{"formula": "ScSH", "sg": "P-6m2", "case": "(11-20) surface, 5.2 Å film", "xc": "HSE06", "VBM depth below vacuum [eV]": 5.26}
{"formula": "monoclinic VOF3", "sg": "P21/c, monoclinic", "case": "sheet, 1 layer", "xc": "HSE06+D3(BJ)", "VBM depth below vacuum [eV]": 11.27}
{"formula": "monoclinic AlInCl6", "sg": "C2, monoclinic", "case": "sheet, 4 layers", "xc": "HSE06+D3", "VBM depth below vacuum [eV]": 8.91}
{"formula": "monoclinic AuBaSbTe3", "sg": "P21/m, monoclinic", "case": "(010) surface, 6.7 Å film", "xc": "r²SCAN", "VBM depth below vacuum [eV]": 4.39}
{"formula": "Ge2O3", "case": "neutral Ge vacancy defect (Vac_{Ge}) (3-fold site) in a sheet, 30-atom cell", "xc": "PBEsol", "remark": "doubtful", "VBM depth below vacuum [eV]": 6.15}
{"formula": "monoclinic PbY2Te4", "sg": "C2/m, monoclinic", "case": "(001) surface, 13.6 Å film", "xc": "HSE12+SOC", "VBM depth below vacuum [eV]": 5.89}
{"formula": "CdO", "case": "(10-10) film, about 13 Å thick", "xc": "PBEsol", "VBM depth below vacuum [eV]": 5.68}
{"formula": "monoclinic MnCaCl6", "sg": "C2, monoclinic", "case": "sheet, 2 layers", "xc": "r2SCAN+rVV10", "VBM depth below vacuum [eV]": 8.13}
{"formula": "trigonal TlSbTeO6", "sg": "P312, trigonal", "case": "(11-20) surface, 5.3 Å film", "xc": "r²SCAN", "VBM depth below vacuum [eV]": 6.90}
{"formula": "trigonal Sr2TeBr2", "sg": "P-3m1, trigonal", "case": "(11-20) surface, 4.7 Å film", "xc": "r²SCAN", "VBM depth below vacuum [eV]": 5.40}
{"formula": "rhombohedral CaKBr3", "sg": "R-3, rhombohedral", "case": "(11-20) surface, 7.6 Å film", "xc": "TM", "VBM depth below vacuum [eV]": 6.75}
{"formula": "CsClF2", "sg": "C2/m", "case": "(100) surface, 12.5 Å film", "xc": "TASK", "VBM depth below vacuum [eV]": 7.24}
{"formula": "CoCl3", "sg": "R-3", "case": "sheet, 1 layer", "xc": "MVS", "VBM depth below vacuum [eV]": 7.31}
{"formula": "BiSb2GaTe6", "sg": "Cm", "case": "sheet, 1 layer", "xc": "r2SCAN+D3(BJ)-ATM", "VBM depth below vacuum [eV]": 5.00}
{"formula": "rhombohedral ZnCd3STe3", "sg": "R3m, rhombohedral", "case": "(11-20) surface, 4.4 Å film", "xc": "HSE06", "VBM depth below vacuum [eV]": 6.05}
{"formula": "monoclinic CdAg2SiS3Se", "sg": "Cm, monoclinic", "case": "(010) surface, 7.8 Å film", "xc": "HISS+SOC", "VBM depth below vacuum [eV]": 6.95}
{"formula": "tetragonal SnPb3S2Se2", "sg": "P4/mmm, tetragonal", "case": "(110) surface, 11.9 Å film", "xc": "PBEsol", "VBM depth below vacuum [eV]": 4.28}
{"formula": "tetragonal GaP", "sg": "P42/mnm, tetragonal", "case": "(001) surface, 3.8 Å film", "experiment": "GaP (F-43m): ionisation energy 6 eV (approximate)", "xc": "PBEsol+D3", "VBM depth below vacuum [eV]": 5.80}
{"formula": "orthorhombic Zn2MgS2Se", "sg": "Imm2, orthorhombic", "case": "(100) surface, 3.9 Å film", "xc": "rev-vdW-DF2", "VBM depth below vacuum [eV]": 6.26}
{"formula": "CdMg5S6", "case": "(010) film, about 11 Å thick ({110} on the underlying cubic axes), with Se for the outermost S", "xc": "LDA", "VBM depth below vacuum [eV]": 4.77}
{"formula": "monoclinic ZrKSe2F", "sg": "P21/m, monoclinic", "case": "(010) surface, 3.8 Å film", "xc": "LDA", "VBM depth below vacuum [eV]": 6.00}
{"formula": "triclinic CoAuF6", "sg": "P-1, triclinic", "case": "sheet, 1 layer", "xc": "HSE12", "VBM depth below vacuum [eV]": 11.05}
{"formula": "alpha-CuAlBr4", "sg": "P-42c", "case": "(101) surface, 5.0 Å film", "xc": "PBEsol+D3(BJ)", "VBM depth below vacuum [eV]": 6.09}
{"formula": "monoclinic Ga3PAs2", "sg": "C2, monoclinic", "case": "(100) surface, 17.8 Å film", "xc": "HSE06", "VBM depth below vacuum [eV]": 5.45}